Simulation summary

Q: What does GGA-PBE give for orthorhombic Sc2BiAl3O9 (Cmmm)?
A: The formation energy is -2.58 eV/atom.

Q: What does rVV10 give for trigonal GeBi3SbSe7 (P3m1)?
A: The formation energy is -0.33 eV/atom.

Q: What does r2SCAN meta-GGA give for hexagonal ordered Ta0.5Nb0.5N (P-6) (remark: doubtful: it includes the strain energy of another functional's geometry)?
A: The formation energy is -1.37 eV/atom.

Task: estimate the MACE-MPA-0 (machine-learned potential) result for orthorhombic PTaO4 (Cmmm).
Answer: formation energy -2.02 eV/atom

Task: estimate the PET-OMAD-S (machine-learned potential) result for BaNbS3 (P63/mmc).
Answer: formation energy -1.54 eV/atom

Task: estimate the SCAN result for rhombohedral ordered Zn0.5Hg0.5S0.5Te0.5 (R3m) (remark: doubtful: it includes the strain energy of another functional's geometry).
Answer: formation energy -0.37 eV/atom

Task: estimate the GGA-PBE result for orthorhombic HoCo6Ga6 (Immm).
Answer: formation energy -0.33 eV/atom

Q: What does GGA-PBEsol give for cubic NbMo (Pm-3m)?
A: The formation energy is -0.13 eV/atom.